Simulation summary

crystal & space group & method & E_f [eV atom⁻¹] \\
\hline
SnP2N4 & Cmm2 & r2SCAN meta-GGA & -0.46 \\
C16H12Cl2O2S & P-1 & r2SCAN+rVV10 & -0.11 \\
Ga3Pd7 & C2/m & r2SCAN meta-GGA & -0.59 \\
VBSe3 & R-3 & r2SCAN+rVV10 & -0.54 \\
AgPd3Ba6 & P21/m & r2SCAN meta-GGA & -0.41 \\
Ni2Ce3Si8 & Cmmm & r2SCAN meta-GGA & -0.62 \\
C11H15N3O3S & P-1 & r2SCAN+rVV10 & -0.16 \\
InPt2Ba & P63/mmc & r2SCAN meta-GGA & -0.78 \\
C18H14O & P-1 & r2SCAN+rVV10 & -0.03 \\
PdAg2GeSe4 & I-4 & r2SCAN+rVV10 & -0.13 \\
Ba2BiCu3O6 & P4/mmm & r2SCAN+U & -1.63 \\
SrAuF4 & I4/mcm & r2SCAN meta-GGA & -2.63 \\
GaEu2O3F & P4/nmm & r2SCAN meta-GGA & -2.94 \\
Pt3MnTe8 & R-3m & r2SCAN+rVV10 & -0.38 \\
VNi3Te2S2 & Cmm2 & r2SCAN meta-GGA & -0.48 \\
Nb2TiBi2PbSrO12 & I4mm & r2SCAN meta-GGA & -2.48 \\